Computed values

The (100) surface of tetragonal Sr2Fe2OSe2F2 (I4/mmm) (film thickness 6.0 Å) was studied in r2SCAN, where its electronic density of states near the Fermi level (within about 0.2 eV) equals 0.103 states/eV per atom, its spin polarization near E_F equals -91.56 % and its maximum atom-resolved spin moment equals 3.605 Bohr magnetons.
Within LDA, the (10-10) surface of trigonal Mg2Pd3Sb (P-3m1) (film thickness 7.8 Å) is found to have a computed bandgap energy of 0.0 eV.
Within r2SCAN+SOC, the neutral boron interstitial in hexagonal BaRh6Ge4 (P-6m2) (33-atom supercell, elemental reference states) (remark: doubtful: it includes the strain energy of another functional's geometry) is found to have an E_form of 0.8 eV.
Within r2SCAN+rVV10+SOC, rhombohedral Rb5AgAs2 (R-3m) is found to have a formation energy from the elements of -0.4 eV atom⁻¹.
Within BEEF-vdW, a (010) film of Sr4RhAg (about 14 Å thick (on the ordered crystal's own axes)) is found to have an electronic density of states near the Fermi level (within about 0.2 eV) of 0.683 states/eV per atom.
cubic Sr2ZrTaO6 (Fm-3m) was studied in PBEsol, where its volume per atom equals 14 Å³ per atom.
The (001) surface of Ta5Nb2 (I4/mmm) (11.5 Å film) was studied in r2SCAN+SOC, where its electronic density of states near the Fermi level (within about 0.2 eV) equals 1.063 states/eV per atom.
Within r2SCAN+D3(BJ)-ATM, a neutral titanium vacancy (site 3 of 4) in orthorhombic Ti5VC3 (Cmmm) (36-site supercell) is found to have an electronic density of states near the Fermi level (within about 0.4 eV) of 0.652 states/eV per atom.
SrMg6AlIn (P4mm) was studied in r2SCAN, where its formation energy from the elements equals -0.1 eV atom⁻¹.
NiPtSe4 (P1) was studied in r2SCAN, where its electronic density of states near the Fermi level (within about 0.4 eV) equals 0.371 states/eV per atom.
Ge substituting for Al in LaAlO3 (Imma) (25% Ge) was studied in r2SCAN+D3(BJ) (remark: doubtful), where its net magnetic moment of the simulation cell (spin only) equals 0.414 Bohr magnetons and its maximum atom-resolved spin moment equals 0.059 Bohr magnetons.
TiVO4 (P-1) was studied in HISS, where its computed occupied-unoccupied gap equals 3.956 eV and its maximum atom-resolved spin moment equals 0.800 Bohr magnetons.